First-principles data

Q: What does r2SCAN+rVV10 with HSE06 band edges give for a hexagonal MoS2 (0001)/rhombohedral CdCN2 (11-20) junction?
A: The valence band step from CdCN2 to MoS2 is -0.409 eV and the conduction band step from CdCN2 to MoS2 is -2.56 eV.

Task: estimate the r2SCAN+rVV10 result for hexagonal Ti2AlN (0001) on hexagonal Ta2GaC (0001).
Answer: interface separation energy 5.95 J/m2, minimum distance across the interface d_min 3.00 Å and contact potential difference Φ(Ti2AlN) − Φ(Ta2GaC) -0.161 eV

Task: estimate the r2SCAN+rVV10 with HSE06 band edges result for a cubic Lu2O3 (110)/orthorhombic GdAlO3 (100) junction (remark: 4f levels left out).
Answer: valence band step from GdAlO3 to Lu2O3 0.563 eV and conduction band step from GdAlO3 to Lu2O3 -0.557 eV

Task: estimate the HSE06 + SOC result for Si0.75Ge0.25/Si0.875Sn0.125 on Si0.59375Ge0.40625(001).
Answer: conduction band step from Si0.75Ge0.25 to Si0.875Sn0.125 0.0247 eV, valence band step from Si0.875Sn0.125 to Si0.75Ge0.25 -0.153 eV, calculated band gap of Si0.75Ge0.25 0.927 eV and calculated band gap of Si0.875Sn0.125 0.799 eV

Q: What does r2SCAN+rVV10 with HSE06 band edges give for a trigonal CaMg2Bi2 (0001)/monoclinic Ca3WO6 (001) junction?
A: The valence band step from Ca3WO6 to CaMg2Bi2 is 4.73 eV and the conduction band step from Ca3WO6 to CaMg2Bi2 is 0.684 eV.

Task: estimate the r2SCAN+rVV10 result for a film of Rh (111) on LaAlO3 (11−20) (rhombohedral perovskite type) (remark: this method failed a lab check: a work of adhesion's change between two substrates).
Answer: work of interfacial separation per unit area 1.44 J/m2, work of adhesion (capped at twice the metal surface energy) 1.44 J/m2 and wetting angle θ 117 degrees

Task: estimate the r2SCAN+rVV10 result for tetragonal Fe2B (101) on tetragonal CuPN2 (110).
Answer: minimum distance across the interface d_min 1.86 Å and interface dipole potential -0.777 eV

Task: estimate the HSE06 + SOC result for a Ga0.4375Al0.5625As/In0.1875Ga0.8125P0.6875Sb0.3125 heterostructure, strained to GaAs (001).
Answer: conduction band step from Ga0.4375Al0.5625As to In0.1875Ga0.8125P0.6875Sb0.3125 -0.0190 eV, valence band step from In0.1875Ga0.8125P0.6875Sb0.3125 to Ga0.4375Al0.5625As -0.577 eV, calculated band gap of Ga0.4375Al0.5625As 1.96 eV and calculated band gap of In0.1875Ga0.8125P0.6875Sb0.3125 1.36 eV

Task: estimate the r2SCAN+rVV10 result for cubic SmRh (110) on cubic TiN (100), coincidence cell 2.
Answer: interface separation energy 1.79 J/m2, minimum distance across the interface d_min 2.05 Å and contact potential difference Φ(SmRh) − Φ(TiN) 0.711 eV

Task: estimate the r2SCAN+rVV10 result for hexagonal WC (10-10) on trigonal SrZn2P2 (10-11).
Answer: minimum distance across the interface d_min 2.34 Å and interface dipole potential 1.68 eV

Task: estimate the r2SCAN+rVV10 with HSE06 band edges result for a trigonal MgAl2C2 (0001)/cubic Ge (111) junction.
Answer: valence band step from Ge to MgAl2C2 -1.16 eV and conduction band step from Ge to MgAl2C2 0.698 eV

Q: What does r2SCAN+rVV10 give for cubic Al (110) on orthorhombic MgSiN2 (010), coincidence cell 4 (remark: this method failed a lab check: work of separation)?
A: The interface separation energy is 1.73 J/m2.

Q: What does r2SCAN+rVV10 give for hexagonal MoS2 (0001) on SiO2 (101) [P41212]?
A: The interface separation energy is 0.418 J/m2, the minimum distance across the interface d_min is 1.61 Å and the interface dipole potential is -1.94 eV.

Q: What does HSE06 + SOC give for a Ge/In0.1875Ga0.8125As0.0625P0.9375 heterostructure, strained to Ge (110) (remark: this method failed a lab check: barrier for electrons)?
A: The conduction band step from Ge to In0.1875Ga0.8125As0.0625P0.9375 is 0.225 eV.

Q: What does r2SCAN+rVV10 give for Pnnm CaCl2(100) on I4/mmm BaO2(110)?
A: The interface separation energy is 0.359 J/m2, the minimum distance across the interface d_min is 2.15 Å and the interface dipole potential is 2.23 eV.

As measured, Au on AlAs has a Schottky barrier for electrons of 1.2 eV (298 K, vacuum-cleaved surface, photoresponse) and a Schottky barrier for holes of 0.96 eV (interface Fermi level above valence band maximum).
Task: estimate the r2SCAN+rVV10 with HSE06 band edges result for cubic Au (110)/cubic AlAs (110) (remark: this method failed a lab check: a barrier's change between two metals on one substrate).
Answer: n-type Schottky barrier 1.07 eV and p-type Schottky barrier 0.906 eV

Task: estimate the r2SCAN+rVV10 result for cubic Au (100) on cubic AgSbF6 (100), coincidence cell 3.
Answer: minimum distance across the interface d_min 2.73 Å and interface dipole potential -0.953 eV

Task: estimate the r2SCAN+rVV10 result for cubic Cu (111) on cubic Ta (110).
Answer: interface separation energy 4.13 J/m2, minimum distance across the interface d_min 2.50 Å and contact potential difference Φ(Cu) − Φ(Ta) -0.0640 eV

Q: What does r2SCAN+rVV10 give for Pm-3m PdCu3(111) on Fm-3m Cu(111), fit 4?
A: The interface separation energy is 3.30 J/m2, the minimum distance across the interface d_min is 2.34 Å and the contact potential difference Φ(PdCu3) − Φ(Cu) is -0.0629 eV.

Q: What does r2SCAN+rVV10 give for hexagonal La (0001) on cubic CaF2 (111), coincidence cell 2 (remark: this method failed a lab check: work of separation)?
A: The interface separation energy is 0.636 J/m2.

Task: estimate the r2SCAN+rVV10 result for cubic Al (100) on cubic ZnGa2O4 (110).
Answer: minimum distance across the interface d_min 1.80 Å and interface dipole potential 0.0840 eV

Q: What does r2SCAN+rVV10 give for Fm-3m NiSi2(111) on P63/mmc Ti3Al(0001)?
A: The interface separation energy is 3.48 J/m2, the minimum distance across the interface d_min is 2.45 Å and the contact potential difference Φ(NiSi2) − Φ(Ti3Al) is 0.245 eV.

Q: What does r2SCAN+rVV10 with HSE06 band edges give for P-3m1 SnS2(0001) on P-3m1 SrZn2P2(0001)?
A: The valence band step from SrZn2P2 to SnS2 is -1.92 eV and the conduction band step from SrZn2P2 to SnS2 is -1.08 eV.

Task: estimate the r2SCAN+rVV10 result for cubic HoMg (110) on cubic BP (110) (remark: this method failed a lab check: work of separation).
Answer: interface separation energy 2.96 J/m2

Task: estimate the r2SCAN+rVV10 with HSE06 band edges result for a monoclinic XeF4 (100)/hexagonal CdS (10-10) junction.
Answer: valence band step from CdS to XeF4 -2.45 eV and conduction band step from CdS to XeF4 0.00291 eV

Q: What does r2SCAN+rVV10 give for cubic Th (111) on cubic ThTe (111)?
A: The interface separation energy is 1.62 J/m2, the minimum distance across the interface d_min is 3.07 Å and the contact potential difference Φ(Th) − Φ(ThTe) is 0.201 eV.

Q: What does r²SCAN give for yttrium titanium nitride (Y5Ti3N8) (R-3m)?
A: The ΔE_f is -1.8 eV/atom.

Q: What does HSE06 + SOC give for a Ge/Ga0.5625Al0.4375As heterostructure, strained to GaAs (110) (remark: this method failed a lab check: barrier for electrons)?
A: The conduction band step from Ge to Ga0.5625Al0.4375As is 0.334 eV.

Task: estimate the r2SCAN+rVV10 with HSE06 band edges result for orthorhombic CuSe2 (010)/tetragonal InGaAs2 (100) [zincblende (110)] (remark: this method failed a lab check: a barrier's change between two metals on one substrate).
Answer: n-type Schottky barrier 0.173 eV and p-type Schottky barrier 0.386 eV

Task: estimate the r2SCAN+rVV10 with HSE06 band edges result for a monoclinic AlGa3N4 (010) [wurtzite (11-20)]/hexagonal AlN (11-20) junction.
Answer: valence band step from AlN to AlGa3N4 0.598 eV and conduction band step from AlN to AlGa3N4 -1.31 eV

Q: What does r²SCAN give for Pb3Ru on amorphous HfSiO4 (remark: a learned potential made the glass; this method failed a lab check: effective work function on HfO₂)?
A: The gate electrode EWF is 4.23 eV.

Q: What does r2SCAN+rVV10 give for orthorhombic PbZrO3 (001) on tetragonal Ba2SnO4 (001)?
A: The interface separation energy is 2.60 J/m2, the minimum distance across the interface d_min is 2.10 Å and the interface dipole potential is 1.77 eV.